defect chalcopyrite manganese gallium selenide, +1% uniaxial strain parallel to [001]
functional: WC
net magnetization: 0.71 μB/atom

RuPt2AgCu4 [R-3m]
functional: PBEsol
net magnetization: 0.24 μB/atom

Ba2VO3H [Immm], pressurized to 3 GPa
functional: HSE06
net magnetization: 0.00 μB/atom

CrCo4 [I4/m]
functional: PBEsol
remark: doubtful
net magnetization: 0.66 μB/atom

Mo2CrN [P63/mmc]
functional: LDA
net magnetization: 0.00 μB/atom

Co3Al2 [R-3m], +0.8% uniaxial strain along [0001]
functional: PBEsol
net magnetization: 0.51 μB/atom

Cr3CP [Cmcm]
functional: r²SCAN
net magnetization: 0.70 μB/atom

ZrVS2Se2 [P-6m2]
functional: PBEsol
net magnetization: 0.14 μB/atom

CaMn2Sb2 [P-3m1], biaxially strained by +3% in the (0001) plane, cell otherwise fixed
functional: PBEsol
remark: not the ground state
net magnetization: 1.40 μB/atom

RaCr2Bi2 [I4/mmm], pressurized to 0.5 GPa
functional: HSE06
net magnetization: 0.00 μB/atom

VSnSe3Te [Pm]
functional: r2SCAN+D3(BJ)
net magnetization: 0.23 μB/atom

CoAs2O6 [P-31m]
functional: HSE06
net magnetization: 0.33 μB/atom

FeCl2F6 [R-3], pressurized to 6 GPa
functional: PBEsol+SOC
net magnetization: 0.22 μB/atom

Ti4CoPd [P4/mmm]
functional: r²SCAN
net magnetization: 0.10 μB/atom

CuGa4MnSe8 [R3m]
functional: PBEsol
net magnetization: 0.25 μB/atom

FePdNi6 [P-6m2]
functional: PBEsol
net magnetization: 0.88 μB/atom